Computed values

Calculations on F$_2$ adsorbed on the bare (111) facet of Pd (coverage 0.95 per nm², reacted: split into 2 × F (on Pd), 1 F-F bond opened) with RPBE yield a closest bonding distance of adsorbate F to surface Pd of 2.28 Å.